{"formula": "SiO2/Si(001) stack", "case": "Si atom (bonded to 4 O at 1.57 to 1.77 Å; 2.5 Å from the defect's centre; 5.3 Å into the amorphous SiO2 from the interface) at a Si dangling bond (backed by three O) (charge +1; 3.4 Å into the amorphous SiO2 from the interface) in a stack", "xc": "HSE06 ΔSCF", "remark": "atoms' shifts narrowly missed their lab check; one small model of the interface; the frozen core made Si's shifts 12% too large in test molecules", "Si 2p BE shift vs. the same atom without the defect [eV]": 1.86}